r²SCAN+rVV10 run on MoTeS on HfSe2 finished: interface binding energy = 15.6 meV/Å^2, interfacial distance = 3.37 Å, interfacial dipole shift = 0.0364 eV
r²SCAN+rVV10 run on vertical PbO/In2Se3-down heterostructure of monolayers finished: interface binding energy = 10.5 meV/Å^2, interfacial distance = 3.68 Å, interfacial dipole shift = -0.148 eV
r²SCAN+rVV10 run on vertical PdS2/ZrS2 heterostructure of monolayers finished: interface binding energy = 14.6 meV/Å^2, interfacial distance = 3.22 Å, interfacial dipole shift = -0.129 eV
r²SCAN+rVV10 run on vertical PtTe2/GaSe heterostructure of monolayers finished: interface binding energy = 13.0 meV/Å^2, interfacial distance = 3.67 Å, interfacial dipole shift = 0.0423 eV